Calculated properties

Calculations on a Zn atom (neighbours O at 1.87, 1.90 and 1.93 Å; nearest metal In at 2.99 Å; 1.94 Å from the defect) at an O vacancy (charge +2; the missing O was bonded to 1 In and 3 Zn; nearest metals Zn at 1.9 Å, Zn at 2.1 Å, In at 2.6 Å, Zn at 2.9 Å and Ga at 3.3 Å) in non-crystalline InGaZnO$_{4}$ formed by cooling at 270 kelvin per picosecond with HSE06 ΔSCF on r2SCAN geometries (remark: not checked against measurements; a learned potential made the glass; includes a lasting rearrangement of the glass; without the cell's charged background, about 0.2 eV higher per unit of positive charge) yield a Zn 2p core-level shift (CLS) from the mean Zn binding energy in the pristine film of 0.48 eV.